We ran r2SCAN+rVV10 on HfMn2O3 (P-62c) and found that its net spin moment is 1.3 μB per atom.